| Formula | Case | Functional | Remark | Result |
|---|---|---|---|---|
| an O vacancy with added S near the interface of amorphous HfO2 on amorphous In2O3 | 6.5 Å into the amorphous In2O3 from interface 1 | DFT-HSE06 | one site in one model; this method missed its lab check | A_iso(33S) of the atom with the highest spin population, q = +3 19.5 MHz |
| an O vacancy with added S near the interface of amorphous Al2O3 on amorphous InGaZnO4 | 0.7 Å into the amorphous InGaZnO4 from interface 2 | DFT-HSE06 | one site in one model; the passivant doesn't stay bonded at the defect; its depth differs with its charge; this method missed its lab check | A_iso(33S) of the atom with the highest spin population, q = +5 32.9 MHz |